At the r²SCAN level, TaNi₆Al in P6₃/mmc, no. 194 shows a worst-axis ρ_0λ of 50.4 ×10⁻¹⁶ Ω m².